Simulation summary

Crystal & Case & Functional & Remark & Result \\
\hline
Si$_{0.5}$Ge$_{0.5}$(100)-(2×1) surface, each dimer atom capped by one H & etch step (*Ge)2(*SiH)GeH + H2O(g) + H2O(g) → (*Ge)2(*SiH)Ge(OH) + H2(g) + H2O(g) (H2O replacing H, with a second H2O as the proton's relay), surface area of 1.22 nm² per cell & transition-state theory on r2SCAN+rVV10 & this method missed its lab check on barriers; one random arrangement of the alloy & log10 of the unimolecular rate constant in s⁻¹ at 25 °C, adsorbed state to transition state -15.1; log10 of the unimolecular rate constant in s⁻¹ at 250 °C, adsorbed state to transition state -4.3; log10 of the unimolecular rate constant in s⁻¹ at 600 °C, adsorbed state to transition state 1.4 \\
Si(001)-(2×1), bare except at the reaction site & reaction CH2* → CH* + H* (decomposition of an adsorbed fragment; the group's H moves to a surface Si atom that is two bonds from its site) bridging the two atoms of one dimer (Si and Si), A = 2.36 nm² per surface cell & transition-state theory on r2SCAN+rVV10 & this method missed its lab check on barriers & log10(k/s⁻¹) at 400 °C -2.9; log10(k/s⁻¹) at 600 °C 0.8; log10(k/s⁻¹) at 800 °C 3.1; log10(k/s⁻¹) at 1000 °C 4.8 \\
silanol-terminated SiO$_2$(101) in the α-cristobalite structure, α$_{OH}$ = 4.9 OH/nm² (single silanols only) & reaction O-SiH2I* + H2O + H2O → O-SiH2(OH)* + HI + H2O (co-reactant's ligand exchange; following O-H* + SiH2I2 → O-SiH2I* + HI; the grafted Si is bonded to one O of the surface), A = 1.63 nm² per surface cell & transition-state theory on ωB97M-V//r2SCAN+rVV10 with a CCSD(T) cluster correction & r2SCAN+rVV10 missed its lab check on barriers; a higher saddle may lie on the way; the products lie above the transition state & log10(k/s⁻¹) from an intermediate at 100 °C 7.9; log10(k/s⁻¹) from an intermediate at 200 °C 9.2; log10(k/s⁻¹) from an intermediate at 300 °C 10.1; log10(k/s⁻¹) from an intermediate at 400 °C 10.7 \\
clean (2×1)-reconstructed Si$_{0.75}$Ge$_{0.25}$(001) & reaction SiH4(g) → SiH3* + H* (dissociative adsorption) at the two atoms of one dimer (bare Si and bare Si), A = 2.41 nm² per surface cell & transition-state theory on rev-vdW-DF2//r2SCAN+rVV10 & r2SCAN+rVV10 missed its lab check on barriers; one random arrangement of the alloy & log10 of the rate coefficient in s⁻¹ for crossing the barrier out of the adsorbed state at 800 °C 10.5 \\
(2×1)-reconstructed Ge(100) surface with each dimer atom capped by a single H & etch step (*Ge)2GeF2 + HF(g) + H2O(g) → (*Ge)GeF3 + *GeH + H2O(g) (HF breaking the Ge-Ge back bond, with H2O as the proton's relay; once the site has reacted with 1 HF), simulation cell of 1.28 nm² & transition-state theory on HSE06-D3(BJ)//r2SCAN+rVV10 & r2SCAN+rVV10 missed its lab check on barriers; a lower path may exist & common logarithm of the rate coefficient in s⁻¹ for crossing the barrier from the adsorbed state at 25 °C -17.0; common logarithm of the rate coefficient in s⁻¹ for crossing the barrier from the adsorbed state at 250 °C -4.8; common logarithm of the rate coefficient in s⁻¹ for crossing the barrier from the adsorbed state at 600 °C 1.6 \\
Ru(0001) surface, no adsorbates or surface termination groups & reaction W(CO)5* → W(CO)4* + CO* (further dissociation; following W(CO)6 → W(CO)5* + CO*; the grafted W is bonded to four Ru of the surface), A = 1.01 nm² per surface cell & transition-state theory on RPBE//r2SCAN+rVV10 & not checked against measurements; the saddle may be that of another motion & log10(k/s⁻¹) from an intermediate at 100 °C 11.4; log10(k/s⁻¹) from an intermediate at 200 °C 11.7; log10(k/s⁻¹) from an intermediate at 300 °C 12.0; log10(k/s⁻¹) from an intermediate at 400 °C 12.1 \\
NH$_2$/NH-terminated β-Si$_3$N$_4$(0001) (6.0 NH$_2$ nm⁻², 6.0 NH nm⁻²) & reaction N-AlMe2* + NH3 + NH3 → N-AlMe(NH2)* + CH4 + NH3 (co-reactant's ligand exchange; following N-H* + AlMe3 → N-AlMe2* + CH4; the grafted Al is bonded to one N and two NH2 of the surface), A = 1.50 nm² per surface cell & transition-state theory on r2SCAN+rVV10 & this method missed its lab check on barriers & log10 of the rate coefficient in s⁻¹ for crossing the barrier out of the adsorbed state at 100 °C -7.6; log10 of the rate coefficient in s⁻¹ for crossing the barrier out of the adsorbed state at 200 °C -3.7; log10 of the rate coefficient in s⁻¹ for crossing the barrier out of the adsorbed state at 300 °C -1.1; log10 of the rate coefficient in s⁻¹ for crossing the barrier out of the adsorbed state at 400 °C 0.7 \\
GaN(10-10) clean surface & reaction Be (adatom) + Ga (top layer) → Be (top layer) + Ga (adatom) (an adatom's exchange into the top layer), A = 1.32 nm² per surface cell & transition-state theory on RPBE//r2SCAN+rVV10 & not checked against measurements & log10(k/s⁻¹) at 700 °C 10.9; log10(k/s⁻¹) at 900 °C 11.2; log10(k/s⁻¹) at 1100 °C 11.5 \\
otherwise hydrogen-covered (000-1) face of 4H-SiC with bilayer steps & reaction Br* + H* → HBr(g) (recombinative desorption) at two neighbouring atoms of a step's edge (Si-Br and Si-H), A = 2.62 nm² per surface cell & transition-state theory on r2SCAN+rVV10 & this method missed its lab check on barriers; a spin crossing wasn't calculated; the products lie above the transition state; the saddle may be that of another motion & log10(k/s⁻¹) at 1100 °C 1.0; log10(k/s⁻¹) at 1350 °C 3.2; log10(k/s⁻¹) at 1600 °C 4.8 \\
(100) surface of HfF$_4$ & ligand transfer F* + SiCl(CH3)3 → Cl* + SiF(CH3)3, which hands Cl to a top Hf atom (originally bonded to 6 F), surface area of 1.52 nm² per cell & transition-state theory on ωB97M-V//r2SCAN+rVV10 & r2SCAN+rVV10 missed its lab check on barriers & log10 of the unimolecular rate constant in s⁻¹ at 150 °C, adsorbed state to transition state 0.8; log10 of the unimolecular rate constant in s⁻¹ at 250 °C, adsorbed state to transition state 3.1; log10 of the unimolecular rate constant in s⁻¹ at 350 °C, adsorbed state to transition state 4.6 \\
AlAs(110) clean surface & reaction P (adatom) + As (top layer) → P (top layer) + As (adatom) (an adatom's exchange into the top layer), A = 1.36 nm² per surface cell & transition-state theory on HSE06-D3(BJ)//r2SCAN+rVV10 & not checked against measurements; a lower path may exist & log10(k/s⁻¹) at 400 °C 7.5; log10(k/s⁻¹) at 550 °C 8.5; log10(k/s⁻¹) at 700 °C 9.1 \\
Nb(110) with 7.3 F per nm² on its terrace & etch step *NbF2 + *F → NbF3(g) (the Nb is an adatom, and takes F from the terrace), 1.23 nm² cell & transition-state theory on r2SCAN+rVV10 & not checked against measurements; the products lie above the transition state & log10(k/s⁻¹) for barrier crossing at 25 °C 0.2; log10(k/s⁻¹) for barrier crossing at 250 °C 5.7; log10(k/s⁻¹) for barrier crossing at 600 °C 8.6 \\
Cu(111) at a terrace loading of 1.1 Cl/nm² & etch step *CuCl + *Cl → CuCl2(g) (the Cu is an adatom, and takes Cl from the terrace), surface area of 0.88 nm² per cell & transition-state theory on rev-vdW-DF2//r2SCAN+rVV10 & not checked against measurements; a higher saddle may lie on the way; the products lie above the transition state; the saddle may be that of another motion & log10(k/s⁻¹) for barrier crossing at 25 °C 9.4; log10(k/s⁻¹) for barrier crossing at 250 °C 10.8; log10(k/s⁻¹) for barrier crossing at 600 °C 11.5 \\
clean Si(001)-(2×1) surface & reaction SiH3CH3(g) → SiH2CH3* + H* (dissociative adsorption; SiH2CH3 goes to the Sb atom and H to the Si atom) at the two atoms of one dimer (bare Si and bare Sb), A = 2.36 nm² per surface cell & transition-state theory on HSE06-D3(BJ)//r2SCAN+rVV10 & r2SCAN+rVV10 missed its lab check on barriers; its electronic state is in doubt & log10 of the rate coefficient in s⁻¹ for crossing the barrier out of the adsorbed state at 800 °C 8.9; log10 of the rate coefficient in s⁻¹ for crossing the barrier out of the adsorbed state at 1000 °C 9.4 \\